DFT results

| Crystal | Symmetry | System | Functional | Remark | Result |
|---|---|---|---|---|---|
| TiWC | P3m1 | +2% biaxial strain in the (10-10) plane | PBEsol | - | mean Fermi velocity 2.253 10⁵ m/s; energy relative to the unstrained cell 13.74 meV/atom; mean in-plane stress, positive in tension 8.767 GPa |
| B1 AgF | - | - | MS2 | - | mean Fermi velocity 2.099 10⁵ m/s |
| KI3 | I4/mmm | - | PBEsol+D3(BJ) | - | mean Fermi velocity 6.649 10⁵ m/s |
| NiCoFe2 | P-6m2 | - | PBEsol | - | mean Fermi velocity 2.180 10⁵ m/s; largest spin moment on one atom 2.049 μB; Drude plasma energy (mean over directions) 5.217 eV; Drude plasma energy (in the basal plane) 5.548 eV; Drude plasma energy (along c) 4.481 eV; resistivity times mean free path, ρλ (mean over directions) 5.769 10⁻¹⁶ Ω m² |
| AlCd3 | P4/mmm | - | r2SCAN | doubtful | mean Fermi velocity 10.42 10⁵ m/s |
| Ru2NbTi | Fm-3m | - | PBEsol | - | mean Fermi velocity 3.245 10⁵ m/s |
| NiCu | Pm-3m | at 12 GPa | PW91 | - | mean Fermi velocity 2.169 10⁵ m/s; largest spin moment on one atom 0.000 μB |
| La2ScTi | Pmm2 | - | LDA | - | mean Fermi velocity 1.728 10⁵ m/s |